Computed values

[r2SCAN+rVV10] Hf11N12 [R-3m, rhombohedral]: magnetic moment = 0.00 μB per atom
[r2SCAN] Ba2IrPtSi2 [P2_1, monoclinic]: magnetic moment = 0.00 μB per atom
[r2SCAN] SmNi2As2 [I4/mmm] (remark: 4f moments left out): magnetic moment = 0.00 μB per atom
[r2SCAN] technetium dinitride [Pa-3, cubic] (remark: the magnetic order is undecided): magnetic moment = 0.94 μB per atom
[r2SCANh] Ti8Si16O47S [P1, triclinic]: magnetic moment = 0.00 μB per atom
[r2SCAN] Li2V2Mo3S10 [Cmcm, orthorhombic]: magnetic moment = 0.00 μB per atom
[r2SCAN+rVV10] Bi8S3 [R-3m, rhombohedral]: magnetic moment = 0.00 μB per atom
[HSE06] Na2LiGe3Se2S4 [P-1, triclinic]: magnetic moment = 0.00 μB per atom
[r2SCAN] Pd3Cu2 [P4/mmm, tetragonal] (remark: the magnetic order is undecided): magnetic moment = 0.05 μB per atom
[r2SCAN] OsPt3 [R-3m, rhombohedral]: magnetic moment = 0.00 μB per atom
[HSE06] LiY7Ni7TiF40 [P1, triclinic] (remark: the magnetic order is undecided): magnetic moment = 0.04 μB per atom
[r2SCAN] CsTa12Ge3C6Cl6 [P-62m, hexagonal]: magnetic moment = 0.00 μB per atom
[r2SCAN] Mo17FeSi36 [P4/mmm, tetragonal]: magnetic moment = 0.00 μB per atom
[r2SCAN] Ca2ScRhO6 [P2_1/c, monoclinic]: magnetic moment = 0.20 μB per atom
[r2SCAN] Zr7Sn16TcO48 [P-31m, trigonal] (remark: the magnetic order is undecided): magnetic moment = 0.04 μB per atom
[r2SCAN] Si6O5(PO4)5 [P1, triclinic] (remark: the magnetic order is undecided): magnetic moment = 0.03 μB per atom